DFT results

When the (101) surface of RuP (Pnma) (ending in P over P and Ru) is calculated with r2SCAN, the outward shift δz of outer P atoms with respect to mid-slab is -0.13 Å.

When the (110) face of kusachiite (Bi2CuO4) (a half-occupied layer of Bi termination above 2 O) is calculated with r2SCAN, the outward shift δz of outer Bi atoms with respect to mid-slab is -0.49 Å.

We ran r2SCAN on YCoGe(001) (Pnma) (Y termination above Ge) and found that its outward shift δz of outer Y atoms with respect to mid-slab is -0.42 Å.

When the (010) surface of Sr2Co2O5 (Cc) (ending in 2 O over O) is calculated with r2SCAN, the outward shift δz of outer O atoms with respect to mid-slab is -0.19 Å.

We ran r2SCAN on CdAl4As4Se(11-20) (R3m) (CdAl4As4Se termination above CdAl4As4Se) and found that its outward shift δz of outer Al atoms with respect to mid-slab is -0.52 Å, its outward shift δz of outer As atoms with respect to mid-slab is 0.17 Å, its outward shift δz of outer Cd atoms with respect to mid-slab is -0.21 Å and its outward shift δz of outer Se atoms with respect to mid-slab is 0.45 Å.

When SrP3(20-3) (C2/m) (SrP5 termination above SrP) is calculated with r2SCAN, the outward shift δz of outer Sr atoms with respect to mid-slab is -0.29 Å.

We ran r2SCAN on Sr3BCNCl2(100) (Pnma) (Cl termination above Cl) and found that its outward shift δz of outer Cl atoms with respect to mid-slab is -0.25 Å.

When AsTeS3(011) (P21/c) (S termination above Te) is calculated with r²SCAN+rVV10, the outward shift δz of outer S atoms with respect to mid-slab is -0.04 Å.

When Mg(NH3)(H5BN)2(001) (P21/c) (N (out of NH) termination above a half-occupied layer of H, H (out of NH) and HB) is calculated with r²SCAN+rVV10, the outward shift δz of outer N atoms with respect to mid-slab is 0.13 Å.

When BaCaCrF7(001) (P2/c) (3 F termination above Ba) is calculated with r²SCAN+U, the outward shift δz of outer F atoms with respect to mid-slab is -0.03 Å.

When the (001) surface of Y4Co4Ga (C2/m) (ending in YCo over Y) is calculated with r2SCAN, the outward shift δz of outer Co atoms with respect to mid-slab is -0.20 Å and the outward shift δz of outer Y atoms with respect to mid-slab is 0.00 Å.

When Ba2InSbSe5(010) (Cmc21) (Se termination above Se) is calculated with r²SCAN+rVV10, the outward shift δz of outer Se atoms with respect to mid-slab is -0.03 Å.

When Ba2YbReO6(111) (Fm-3m) (a half-occupied layer of Yb termination above BaO3) is calculated with r2SCAN, the outward shift δz of outer Yb atoms with respect to mid-slab is -0.13 Å.

We ran r2SCAN on trirutile MgTa2O6(101) (a half-occupied layer of Mg termination above O) and found that its outward shift δz of outer Mg atoms with respect to mid-slab is -0.30 Å.

We ran r2SCAN on VB3(111) (C2/m) (B termination above B and V) and found that its outward shift δz of outer B atoms with respect to mid-slab is -0.19 Å.

We ran r²SCAN+U+rVV10 on the (01-12) surface of TiBr2 (P-3m1) (ending in Br over Ti) and found that its outward shift δz of outer Br atoms with respect to mid-slab is -0.02 Å.

When Dy2AuAl6Si4(10-11) (R-3m) (Dy termination above Al) is calculated with r2SCAN, the outward shift δz of outer Dy atoms with respect to mid-slab is -0.34 Å.

We ran r2SCAN on TlPrMo2O8(112) (P4/nnc) (O termination above O and O) and found that its outward shift δz of outer O atoms with respect to mid-slab is -0.44 Å.

We ran r2SCAN on HfFe2Si2(011) (Pbcm) (Hf termination above Si) and found that its outward shift δz of outer Hf atoms with respect to mid-slab is -0.11 Å.

When Ta2MoO6(310) (C2/m) (O termination above O, TaO and Mo) is calculated with r2SCAN, the outward shift δz of outer O atoms with respect to mid-slab is -0.02 Å.

When the (001) surface of MnP-type WP (Pnma) (ending in P over W) is calculated with r2SCAN, the outward shift δz of outer P atoms with respect to mid-slab is -0.04 Å.

When Ba3Nb6Si4O26(10-10) (P-62m) (2 O termination above Ba) is calculated with r2SCAN, the outward shift δz of outer O atoms with respect to mid-slab is -0.05 Å.

We ran r2SCAN on the (001) surface of KCu2(SO4)2(OH)2 (C2/m) (ending in half a plane of KO2 over S) and found that its outward shift δz of outer K atoms with respect to mid-slab is -0.04 Å and its outward shift δz of outer O atoms with respect to mid-slab is -0.06 Å.

When the (001) surface of K3La(AsO4)2 (P21) (ending in O (out of KAsO) over KAs (out of KAsO) and O) is calculated with r2SCAN, the outward shift δz of outer O atoms with respect to mid-slab is -0.40 Å.

We ran r2SCAN on Hf5TiN6(10-1) (C2/m) (Hf5TiN6 termination above Hf5TiN6) and found that its outward shift δz of outer N atoms with respect to mid-slab is 0.07 Å, its outward shift δz of outer Hf atoms with respect to mid-slab is -0.10 Å and its outward shift δz of outer Ti atoms with respect to mid-slab is -0.20 Å.

We ran r2SCAN on pyrite-type PdF2(100) (F termination above Pd) and found that its outward shift δz of outer F atoms with respect to mid-slab is -0.07 Å.

We ran r²SCAN+rVV10 on BiGe4Te5(001) (Immm) (a half-occupied layer of BiTe termination above Ge) and found that its outward shift δz of outer Bi atoms with respect to mid-slab is -0.22 Å and its outward shift δz of outer Te atoms with respect to mid-slab is -0.18 Å.

When Ba2VO(PO4)2(20-1) (C2/c) (a half-occupied layer of Ba2O2 termination above OP, 2 O, VO, 2 O, OP, Ba2O2 and OP) is calculated with r²SCAN+U, the outward shift δz of outer Ba atoms with respect to mid-slab is -0.30 Å and the outward shift δz of outer O atoms with respect to mid-slab is 0.02 Å.

When C8H8Cu2N8(011) (P21/c) (N termination above N2H) is calculated with r²SCAN+rVV10, the outward shift δz of outer N atoms with respect to mid-slab is -0.58 Å.

We ran r2SCAN on Mn2AlC(10-10) (P63/mmc) (Al (out of Mn2Al) termination above 2 Mn (out of Mn2Al) and 2 C) and found that its outward shift δz of outer Al atoms with respect to mid-slab is -0.08 Å.

When the (001) surface of SrSnF4 (P4/nmm) (ending in Sn over 2 F) is calculated with r²SCAN+rVV10, the outward shift δz of outer Sn atoms with respect to mid-slab is 0.01 Å.

We ran r2SCAN on the (210) surface of RbBF4 (Pnma) (ending in F over F and RbBF2) and found that its outward shift δz of outer F atoms with respect to mid-slab is -0.02 Å.